Computed values

Calculations on a free-standing (110) film of 10 cation layers cut from zinc blende (F-43m) ZnO (indexed on a 4.5 × 4.5 × 4.5 Å cell, bare) with one-shot HSE06 on r²SCAN+rVV10 orbitals and geometries (remark: not checked against measurements) yield an E_surf (mean of both faces) of 1.0 J/m2, a total energy minus that of bulk wurtzite (B4, P63mc) of 209.7 meV per cation and an energy of the crystal that it was cut from relative to the bulk wurtzite (P63mc) phase of 22.6 meV per cation.
With harmonic transition-state theory on RPBE//rev-vdW-DF2, we obtain for the reaction Ru(EtCp)(dmpd)* → Ru(cyclo[C(CHCH3)CHCHCHCH])(dmpd)* + H* on Ru(0001) precovered with 3.8 NH per nm² (1.59 nm² cell, dmpd: 2,4-dimethylpentadienyl) (remark: any barrier to entering the layer is left out; may be too fast, as any rise to the separated fragments isn't counted) a log10 of the reactive sticking coefficient at 300 °C, neglecting site blocking by the layer of -22.2.
With r²SCAN on r²SCAN+rVV10 geometries, we obtain for a surface O atom (bonded to Ga, and to C of the adsorbate; 0.3 Å below the adsorbate-free surface's top heavy atom) beside reacted CF2 (split into CF (on Ga and O) and F (on Ga and Zn)) on clean a-InGaZnO4 slab (coverage 0.86 per nm²) (remark: one small patch, and a learned potential made the glass; other products may be lower) a Bader effective charge of oxygen in the ground state of -1.18 e.
Calculations on H2 adsorbed on methylated a-SiO2 (SiOCH model, 2.8 Si-CH3/nm², 1.4 OH/nm²) after the reaction O-H* + MoOF4 → O-MoOF3* + HF (1.45 nm² cell) with HSE06-D3(BJ)//r²SCAN+rVV10 (remark: not checked against measurements; one patch of a glass that a learned potential made; the reference surface relaxed to a lower form; the slab may have a lower form) yield a ΔE_ads for the molecularly adsorbed state (negative = stable) of -0.11 eV.
With r²SCAN+rVV10//rev-vdW-DF2, we obtain for the reaction Ir(acac)3* → Ir(acac)2* + acac* on Ir(111) precovered with 1.9 acac per nm² (1.61 nm² cell, acac: acetylacetonate) (remark: the same calculation in rev-vdW-DF2 missed its lab check on clean surfaces' barriers; the barrier may be too high, as the path starts above the reactants' lowest state; DFT didn't follow the whole path) a forward activation barrier from the adsorbed reactant of 1.55 eV and an E_TS − E(gas-phase reactant) of 0.22 eV.
Calculations on the gas-phase dissociation Mg(OEt) → Mg + OEt with PBE0-D3(BJ)//ωB97X-D3(BJ) (remark: not checked against measurements; a structure keeps a stray imaginary mode) yield a BDE at 0 K of 2.36 eV.
Calculations on an antimony dopant on a selenium site in 2H-MoSe2 (with the pure elements as reservoirs) with r²SCAN+rVV10 with HSE06 band edges (remark: not checked against measurements) yield a defect formation energy at mid-gap of 1.70 eV and a defect charge state q (E_F at midgap) of -1 e.
With LAK on r²SCAN geometries, we obtain for an O atom (bonded to 3 In; to 3 In and 1 Ga without the defect; 1.90 Å from the defect) at an O vacancy (charge +2; the missing O was bonded to 4 In; nearest metals In at 2.1 Å, In at 2.3 Å, In at 2.7 Å, In at 2.9 Å and In at 3.2 Å) in a-In–Ga–Zn–O with cation ratio In:Ga:Zn = 10:1:1 (remark: such values missed their lab check; a learned potential made the glass) a ¹⁷O QCC (C_Q) of -2.90 MHz.
Calculations on Ni on Ge's site in zinc-blende GeSi (F-43m) with DFT-HSE06 yield a d_NN(Ni–Si) at q = 0 of 2.21 angstrom, a Ni off-site displacement, q = 0 of 0.21 angstrom, a d_NN(Ni–Si) at q = -1 of 2.21 angstrom, a Ni off-site displacement, q = -1 of 0.16 angstrom, a d_NN(Ni–Si) at q = -2 of 2.17 angstrom and a Ni off-site displacement, q = -2 of 0.08 angstrom.
Calculations on substitutional Cu at the Ir site 0.8 Å below the Si-terminated IrSi(011) surface (axes b < a < c) with r²SCAN+rVV10 on rescaled rev-vdW-DF2 geometries (remark: the same calculation in rev-vdW-DF2 missed its lab check on pure metals) yield a ΔE_sub (Cu from Cu(s), Ir to Ir(s)) of 0.57 eV and an energy of segregation from the corresponding site 3.5 Å deep to this site (negative if favorable) of -0.21 eV.
With rev-vdW-DF2, we obtain for the reaction RhH(PF3)4(g) + SiH3N(CH3)2(g) → RhSi(s) + 4 PF3(g) + CH3NCH2(g) + 5/2 H2(g) (remark: this method missed its lab check, putting depositions too far uphill) a reaction energy (electronic) of 1.58 eV, a Δ_rG at 200 °C, p_i = 1 bar for every gas of -2.60 eV, a Δ_rG at 300 °C, p_i = 1 bar for every gas of -3.36 eV and a Δ_rG at 400 °C, p_i = 1 bar for every gas of -4.12 eV.
Calculations on a fluorine dopant on an oxygen site in m-HfO2 (charge 0, spin 1/2, on the O site with 3 Hf at a mean 2.08 Å, about C1 symmetry, nucleus: Hf with 6 O at 2.07 to 2.27 Å and 1 F at 2.21 Å, with the most spin) with PBEsol on HSE06 geometries (remark: hardly checked against measurements for such a metal; the orbital term is left out, and may be large; the isotropic part lacks core polarization) yield an isotropic hyperfine coupling constant of ¹⁷⁷Hf of 5.17 MHz and a ¹⁷⁷Hf anisotropic hyperfine parameter b (A∥ = a + 2b) of 6.36 MHz.
With RPBE ΔSCF on r²SCAN+rVV10 geometries, we obtain for a C atom (bonded to H, N and C, and to W of the surface; one of 2 alike) of intact adsorbed pyrrole on W(110) (clean surface) (coverage 0.88 per nm²) (remark: its lab check passed, but had no case like this) an E_B(C 1s) (E_F = 0, calibrated to one experimental line) of 284.82 eV.
With PBE0-D3(BJ)/SMD//B3LYP-D4, we obtain for Si–C scission (cluster: SiF3-CH3, model for: low-k SiCOH, etchant: aq. HF with H3O⁺) (3 further explicit waters, etchant at 1 mol/L, its parts already together, associative path) (remark: this method missed its lab check) a ΔG‡(25 °C, largest rise from reactants or any earlier minimum) of 152.6 kJ/mol and a decadic logarithm of the Eyring–Polanyi rate per bond in s⁻¹ at 25 °C with the pre-formed etchant complex at 1 mol dm⁻³ of -13.9.
Calculations on the reaction Al(acac)* + F* + Hacac(g) → Al(acac)2* + HF(g) at a top Al atom (originally bonded to 3 F and 3 O) on fluorinated α-Al2O3(0001) with 10.2 F/nm² (in a rebuilt form of the surface, 1.37 nm² cell) with r²SCAN+rVV10 (remark: not checked against measurements; crowded by its periodic images; the starting site has a lower form; the surface has many rebuilt forms, and lower ones may exist) yield a ΔE of ligand uptake of -0.57 eV.
Calculations on the reaction Si-H* + ZrCl4 → Si-ZrCl3* + HCl (ligand exchange on a hydrogen-ended surface) on Si(100) (2×1) surface with two H per dimer, one on each dimer atom (1.18 nm² cell) with transition-state theory on rev-vdW-DF2//r²SCAN+rVV10 (remark: not checked against measurements; the products lie above the transition state) yield a log10 of the number of barrier crossings per second per free site from the gas at 1 Torr, 100 °C of -14.1, a log10 of the number of barrier crossings per second per free site from the gas at 1 Torr, 200 °C of -10.7, a log10 of the number of barrier crossings per second per free site from the gas at 1 Torr, 300 °C of -8.5, a log10 of the number of barrier crossings per second per free site from the gas at 1 Torr, 400 °C of -6.8, a log10(k/s⁻¹) from the adsorbed state at 100 °C of -7.8 and a log10(k/s⁻¹) from the adsorbed state at 200 °C of -3.4.
Calculations on a neutral Ca atom interacting with a neutral Fe atom in vacuum (lowest electronic state found) with scalar-relativistic r²SCAN yield a HOMO eigenvalue at an interatomic distance of 1.8 Å of -2.92 eV, a HOMO eigenvalue at an interatomic distance of 2 Å of -2.47 eV and a HOMO eigenvalue at an interatomic distance of 2.2 Å of -3.22 eV.
With LAK on r²SCAN geometries, we obtain for InGaZnO4 (R3m) with [Hf_Ga] = 4.9×10²⁰ cm⁻³ (4% of all Ga sites) (crystal with Ga and Zn in separate layers, periodic array of neutral dopants, at the undoped r2SCAN lattice, no spin-orbit coupling) (remark: not checked against measurements) a valence-band shift ΔE_v relative to the undoped crystal, aligned at the host cores of -0.016 eV, a retained spectral weight at the valence band maximum (VBM) of 97 %, a VBM weight on Hf of 0.1 %, a ΔE_CBM (doped minus undoped, host cores aligned) of 0.016 eV, a conduction-band-edge spectral weight after doping of 99 % and a CBM weight on Hf of 0.5 %.
With DFT-HSE06, we obtain for a bromine dopant on an arsenic site in AlAs (aluminum arsenide) a highest stable charge q of 2 e and a lowest stable defect charge state of 0.00 e.
Calculations on a neutral Al atom interacting with a neutral P atom in vacuum (lowest electronic state found, head-on collision, by centre-of-mass energy) with scalar-relativistic r²SCAN (remark: not checked against measurements) yield a minimum internuclear distance at a collision energy of 1000 eV of 0.3912 angstrom and a minimum internuclear distance at a collision energy of 3000 eV of 0.2381 angstrom.
With DFT-PBEsol, we obtain for Zn and Si co-doped wurtzite AlN (8.33% and 8.33% of cation sites, respectively) ((0001) film at +1% biaxial strain, one quasi-random Al40Zn4Si4N48 cell, lowest unconstrained path found for polarization reversal in 48 formula units) (remark: not checked against measurements) a switching barrier E_b of 83.6 meV per formula unit.
With DFT-r2SCAN, we obtain for Co on Nb's site in Nb (Im-3m) a QTAIM atomic charge q(Co) of -0.89 e, a Co site moment, m(Co) of 1.45 μB, a relaxation volume of -7.0 Å³ and a nearest Co–Nb separation of 2.79 angstrom.
Calculations on bulk InAs (F-43m) in which 3.12% of the indium sites are occupied by tin (impurity density 5.6×10²⁰ cm⁻³) (periodic array of neutral dopants, at the undoped r2SCAN+rVV10 lattice, no spin-orbit coupling) with DFT-r2SCAN (remark: the same calculation in HSE06 missed its lab check) yield an absorption-edge blueshift of the pristine host in the rigid-band approximation (RBA) at equivalent electron doping of 1.426 eV, an electron effective mass from the plasma frequency (undoped host, rigid bands, same n) of 0.237 m₀ and an unscreened plasma energy of the undoped host in the rigid-band approximation at the same electron concentration of 1.80 eV.
With scalar-relativistic Hartree-Fock, we obtain for a neutral Li atom interacting with a neutral Ir atom in vacuum (lowest electronic state found, spin-unrestricted) (remark: unlike r2SCAN's) a N_α − N_β at R = 1.2 Å of 2.
Calculations on a shorted capacitor of tetragonal (P4mm) BaTiO3 (001) between Ru-ended RuAl(001) electrodes (16 cation planes thick, ending in TiO2 below and BaO above, CsCl-type RuAl strained to fit the film, abrupt single-domain model, polarized away from the top interface, planes counted from the interface that the polarization points away from) with r²SCAN+rVV10 (remark: not checked against measurements; the electrode is strained by up to 5.9%) yield a mean QTAIM charge of the cations in cation plane 13 of 1.56 e, a mean QTAIM charge of the cations in cation plane 14 of 2.28 e, a mean QTAIM charge of the cations in cation plane 15 of 1.57 e and a mean QTAIM charge of the cations in cation plane 16 of 2.01 e.
Calculations on grain-boundary S in bcc Mo, S3 (112)[1-10] symmetric tilt boundary (one solute atom per 0.73 nm²) with DFT-PBEsol (remark: only its sign in r2SCAN was checked against measurements) yield a Rice-Wang embrittlement energy per solute atom, signed negative for embrittlers and positive for cohesion enhancers, solute not redistributed after cleavage of -2.87 eV.
With DFT-PBEsol, we obtain for copper cluster (n = 3) on a bare RuO2(110) substrate (lowest flat-lying form) (remark: the slab's magnetism may be an artefact) a shortest intracluster Cu–Cu distance of 2.33 angstrom, a distance to the nearest surface O atom of 1.89 angstrom, a net Bader charge of the cluster of 1.09 e, a cluster-projected net spin moment, Hirshfeld scheme of 0.0 μB and a cluster–support adhesion energy, E_adh (gas-phase cluster fixed in the adsorbed geometry as reference, positive for binding) of 5.57 eV.
With one-shot HSE06 on r²SCAN+rVV10 orbitals and geometries, we obtain for a vacuum-separated Hf0.5Zr0.5O2 (001) slab containing 6 cation planes and constructed from the antipolar orthorhombic structure (space group Pbca) (indexed on a 10.0 × 5.2 × 5.1 Å cell, Hf and Zr in alternate planes, at +3% biaxial strain, bare) (remark: not checked against measurements) an E_surf (mean of both faces, relative to the equally strained crystal) of 1.5 J/m2, an excess energy over the strain-free bulk monoclinic polymorph (P21/c) of 581.6 meV per cation and a total energy of the uncleaved crystal at matching strain relative to that of undeformed monoclinic bulk (space group P21/c) of 149.0 meV per cation.
With r²SCAN+rVV10, we obtain for the removal of one surface atom as CuBr(g) on Br adsorbed on clean Cu(110), coverage 2.8 nm⁻² (0.72 nm² cell) (remark: not checked against measurements; an upper bound) a ΔE_rem (minimum over sites found, any ligands supplied by the surface) of 4.46 eV.
With PBEsol ΔSCF on HSE06 geometries, we obtain for the mean line of the regular O atoms inside the amorphous SiO2 in a stack of SiO2 on Si(001) under 1.5% biaxial tension (remark: one small model of the interface) a Si-VBM-referenced O 1s binding energy E_b with single-line calibration to experiment of 532.91 eV.
Calculations on intermetallic LaCu2 (No. 191) with DFT-r2SCAN (remark: not checked against measurements) yield a dimensionless electron–phonon coupling λ_el-ph of 0.459, a λ_tr (∥ a) of 0.447, a λ_tr,c of 0.462 and a logarithmic average phonon frequency ω_log of 9.13 meV.
Calculations on an O atom (bonded to 1 In, 1 Ga and 1 Zn; 2.87 Å from the defect) at interstitial H (charge -1; as H on metal; nearest metals In at 1.7 Å, Ga at 2.5 Å, Ga at 2.6 Å, Zn at 3.2 Å and Ga at 3.3 Å) in amorphous In-Ga-Zn oxide (In:Ga:Zn = 2:2:1) with DFT-r2SCAN (remark: such values missed their lab check; a learned potential made the glass; usually not the lowest form at this charge; includes a lasting rearrangement of the glass; the sign means little, as η is near 1) yield a ¹⁷O QCC (C_Q) of 3.26 MHz and an EFG tensor asymmetry of 0.92.